DFT results

the study of doping limits (r2SCAN+rVV10, against HSE06's band edges) predicts that CaO2 [C2/c] has a lowest Fermi level attainable by p-type doping, referenced to the VBM of -0.75 eV.
the study of doping limits (r2SCAN+rVV10, against HSE06's band edges) gives orthorhombic cadmium tin nitride a lowest Fermi level attainable by p-type doping, referenced to the VBM of 1.47 eV and an upper limit of the Fermi level under n-type doping, measured down from the CBM of -2.19 eV.
the study of doping limits (r2SCAN, against HSE06's band edges) gives zinc-blende magnesium telluride a lowest Fermi level attainable by p-type doping, referenced to the VBM of 0.26 eV, an upper limit of the Fermi level under n-type doping, measured down from the CBM of -0.12 eV and a larger of the doping-limit offsets E$_C$ − E$_{lim}$(n) and E$_{lim}$(p) − E$_V$ of 0.26 eV.
the study of doping limits (r2SCAN+rVV10, against HSE06's band edges) predicts that tetragonal PbBiCuO$_2$S [P4/nmm] has a lowest Fermi level attainable by p-type doping, referenced to the VBM of 0.08 eV and an upper limit of the Fermi level under n-type doping, measured down from the CBM of 0.58 eV.